Simulation summary

ZnS0.1875Se0.8125/Hg0.0625Mg0.9375S on GaAs(001) by HSE06 + SOC → conduction-band offset (Hg0.0625Mg0.9375S minus ZnS0.1875Se0.8125) 0.121 eV, valence-band offset (ZnS0.1875Se0.8125 minus Hg0.0625Mg0.9375S) 1.289 eV, calculated band gap E_g of ZnS0.1875Se0.8125 2.399 eV, calculated band gap E_g of Hg0.0625Mg0.9375S 3.809 eV